Computed values

formula  space group  case  method  remark  result
AuSbAs  P2₁3, No. 198  1 GPa  DFT (PBEsol)  -  volume per atom 22 Å3/atom
Sc5SeS4  Immm  -  HSEsol  -  calculated band gap 0.0 eV
CoNiP  P4/nmm  -  r2SCAN meta-GGA  -  cell parameter a 3.357 Å; c-axis length 5.673 Å; crystal density 7.721 g/cc; mean NN distance 2.144 Å; smallest first-neighbour distance of nickel 2.243 Å; maximum first-shell bond length around nickel 2.374 Å
TiTaNi₅Pt  Pmm2, No. 25  -  r2SCAN meta-GGA  -  crystal density 12.00 g/cc; mean NN distance 2.555 Å; cell parameter a 3.673 Å; cell length b 3.694 Å; c-axis length 7.318 Å; ⟨d_NN⟩ (Ni site, 12-fold coordination) 2.593 Å
C₁₈H₁₂N₄  P1̄, No. 2  0.5 GPa  rVV10  doubtful  hole effective mass (harmonic mean over directions) 0.666 mₑ
BaGeAs₂O₈  C2/m, No. 12  -0.8% (001) biaxial strain  DFT (PBEsol)  -  lowest photon energy hν with α ≥ 10 μm⁻¹ 4.494 eV; optical reflectivity at a wavelength of 589 nm 10.79 %; index of refraction at 589 nm 1.978; absorption index k at 589 nm 0.000; index of refraction at 193 nm 2.075; absorption index k at 193 nm 0.638
In₄HgTe₃  P2/c, No. 13  -  OFR2  -  calculated band gap 0.0 eV
RbOsF₆  R3̄m, No. 166  -  DFT (PBEsol)  -  VRH shear modulus G 7.46 GPa; Hill-averaged Young's modulus 19.50 GPa; elastic modulus C11 31.31 GPa; elastic modulus C12 14.02 GPa; elastic modulus C13 7.39 GPa; elastic modulus C33 32.54 GPa
Hf₅ZrMnMg₅  Imm2, No. 44  -  HSE06 hybrid DFT  -  calculated band gap 0.0 eV
Sc3Ir2Mg3  P-62m  -  MACE-MPA-0 (machine-learned potential)  -  formation enthalpy -0.5 eV atom⁻¹
Li₂CdSTe  P3m1, No. 156  -  HSE06 hybrid DFT  -  calculated minimum direct band gap 2.408 eV; hole effective mass (harmonic mean over directions) 0.371 mₑ
CuAlTe₂  R3m, No. 160  -  AM05  -  formation enthalpy -0.1 eV atom⁻¹
Ca₂V₃O₈  C2/m, No. 12  -0.75% (001) biaxial strain  SevenNet-l3i5 (machine-learned potential)  -  volume per atom 12 Å3/atom
Mn2CoNi3  Cmmm  -  SOGGA  -  volume per atom 11 Å3/atom
BaPbCoGe₂  I4mm, No. 107  -  DFT (PBEsol)  -  volume per atom 22 Å3/atom
BaAu₃Cu₂  P6/mmm, No. 191  -  PBEsol+SOC  -  near-Fermi-level density of states (DOS, window half-width ≈ 0.2 eV) 0.471 states/eV per atom
CuZnSi₂O₆  P3m1, No. 156  -  MACE-MPA-0 (machine-learned potential)  -  volume per atom 10 Å3/atom
InSiTe₃  P3̄1m, No. 162  -0.5% (0001) biaxial strain  r²SCAN+D3(BJ)  -  strain energy 0.500 meV/atom; mean in-plane stress (negative in compression) -0.508 GPa
Ca₂CrO₄  I4/mmm, No. 139  -  PET-OMat-S (machine-learned potential)  -  volume per atom 12 Å3/atom
Mg₂PbHg₂Te₅  R3m, No. 160  -  PET-MAD-S 1.6 (machine-learned potential)  without LO-TO splitting  highest-frequency Γ mode without LO–TO splitting 263 1/cm
Pd₅Ag₂Te  I4mm, No. 107  [001] axis strained uniaxially by +2.4%  HISS  -  volume per atom 17 Å3/atom
Ga₂Al₂NAs₃  P4̄m2, No. 115  +1.5% (001) biaxial strain  r2SCAN meta-GGA  -  median of the optical transition energies 4.806 eV; strain energy 3.820 meV/atom; mean in-plane stress (negative in compression) 2.052 GPa
Ru₂Co₃Pd₂  C2/m, No. 12  -  HSE12s  -  net magnetic moment μ 1.6 μ_B/atom
Sn3S4Te2  P3m1  +1% biaxial strain in the (0001) plane  HSE06+D3(BJ)  -  near-Fermi-level density of states (DOS, window half-width ≈ 0.2 eV) 0.118 states/eV per atom